water molecule taken up intact or as two OH groups by amorphous InGaZnO4 formed by cooling at 270 kelvin per picosecond, at a site beside a void where it rests at charge 0 as two hydroxyls, with O bonded to Zn at 2.12 Å, In at 2.20 Å, In at 2.26 Å, and O bonded to Zn at 1.92 Å, In at 2.10 Å by HSE06 hybrid DFT (remark: a learned potential made the glass; not checked against measurements, and a related check on crystals missed; one site in one model; includes a lasting rearrangement of the glass) → energy as two hydroxyls less that as the whole molecule -0.97 eV